Computed values

## Ca2Pb3O8 (C2/m, monoclinic), at a pressure of 15 GPa
HISS results
computed min. direct gap: 3.781 eV

## KYSe2 (R3m, rhombohedral)
WC results
computed min. direct gap: 2.696 eV

## ordered Cs0.5Rb0.5SnF3 (Pm, monoclinic), cell parameters taken from CsRbGe2F6
DD-r2SCANH results
computed min. direct gap: 4.370 eV

## YAP (YAlO3), at a pressure of 6 GPa
DFT (r2SCAN) results
computed min. direct gap: 6.297 eV

## AsGa3N4 (R3m), on the lattice of InGa3N4
r2SCAN+D3(BJ)-ATM results
remark: doubtful: the gap is so narrow that the bands may be crossed or inverted
computed min. direct gap: 0.538 eV

## NaLiTiF6 (P312)
GW (G₀W₀@r2SCAN) results
computed min. direct gap: 9.004 eV

## MgZn2Se3 (P-3m1, trigonal)
hybrid DFT (HSE06) results
computed min. direct gap: 1.356 eV

## SrBi2S6 (P-31m, trigonal), ε_[1-100] = +2%, uniaxial
DFT (r2SCAN) results
computed min. direct gap: 0.271 eV

## alpha-Bi2SeO5 (Aem2, orthorhombic), ε_[001] = +0.8%, uniaxial
r2SCAN+D3(BJ) results
computed min. direct gap: 3.407 eV

## Na6S2Se (I4/mmm)
DD-RSH-CAM results
computed min. direct gap: 4.328 eV

## antifluorite Rb2O
PBE0-1/3 results
computed min. direct gap: 4.733 eV

## Li2GaBS4 (I-4, tetragonal)
WC results
computed min. direct gap: 2.942 eV

## ordered KAl0.5In0.5O2 (P2/m, monoclinic), cell parameters taken from K2ScInO4
MVS results
computed min. direct gap: 3.502 eV

## Cu2CdCl4 (P-42m)
GFN1-xTB (tight binding) results
computed min. direct gap: 2.436 eV

## Tl3VSe4 (I-43m, cubic), biaxially strained by +4.5% in the (111) plane
DFT (LDA) results
computed min. direct gap: 1.380 eV

## MgCdSnS3 (P3m1, trigonal), biaxially strained by +0.5% in the (11-20) plane
r2SCAN+D3(BJ) results
computed min. direct gap: 1.588 eV

## ScI3 (R-3, rhombohedral), biaxially strained by +1.5% in the (0001) plane
HSE06+D3 results
computed min. direct gap: 3.473 eV
total energy per atom referenced to zero strain: 1.880 meV per atom
avg. in-plane stress (+ = tension): 0.523 GPa

## rutile SnO2 (P42/mnm)
GW (G₀W₀@r2SCAN) results
computed min. direct gap: 3.031 eV
observed: band gap 3.6 eV (bulk)

## PbCd3S4 (Cm, monoclinic), biaxially strained by +1% in the (100) plane
hybrid DFT (HSE06) results
computed min. direct gap: 2.729 eV
total energy per atom referenced to zero strain: 1.057 meV per atom
avg. in-plane stress (+ = tension): 0.627 GPa

## K6S2Se (I4/mmm, tetragonal)
optB88-vdW results
computed min. direct gap: 2.230 eV

## ordered In0.25Ga0.75As0.25Sb0.75 (R3m, rhombohedral)
r2SCAN+SOC results
remark: doubtful: the gap is so narrow that the bands may be crossed or inverted
computed min. direct gap: 0.018 eV

## Fr2KYI6 (Fm-3m, cubic), cell parameters taken from Fr2KYBr6
RS-DDH results
computed min. direct gap: 4.950 eV

## AgAu2TeSe3I (Cm, monoclinic), ε_[001] = -1.5%, uniaxial
RS-DDH results
computed min. direct gap: 1.436 eV

## ordered Ga0.25Al1.75NP (R3m, rhombohedral)
HSE12s+SOC results
computed min. direct gap: 0.281 eV

## Pb3SnSeTe3 (P4/mmm, tetragonal), biaxially strained by +1% in the (001) plane
DFT (r2SCAN) results
remark: doubtful: the gap is so narrow that the bands may be crossed or inverted
computed min. direct gap: 0.126 eV

## KInO2 (R3m, rhombohedral)
hybrid DFT (HSE06) results
computed min. direct gap: 3.789 eV

## ordered Ge0.25Si0.75 (P2/m, monoclinic), biaxially strained by -1.5% in the (010) plane
optB88-vdW results
computed min. direct gap: 0.394 eV

## ordered Al0.5In0.5GaNAs (Pm, monoclinic), biaxially strained by +4.5% in the (001) plane
hybrid DFT (HSE06) results
computed min. direct gap: 0.528 eV
total energy per atom referenced to zero strain: 44.09 meV per atom
avg. in-plane stress (+ = tension): 8.687 GPa

## GaAl2N2P (Cm, monoclinic), +2.4% equibiaxial strain in (100), other strain components zero
hybrid DFT (HSE06) results
computed min. direct gap: 1.226 eV

## rock-salt BeO
hybrid DFT (HSE06) results
computed min. direct gap: 10.82 eV
observed: BeO (P63mc): band gap 10.4 eV

## Sr3Sc2Cu2O5Te2 (I4/mmm, tetragonal)
mBEEF results
computed min. direct gap: 2.223 eV

## ordered Ga0.5Al0.5P0.75As0.25 (P3m1, trigonal)
LDA (VWN) results
computed min. direct gap: 1.043 eV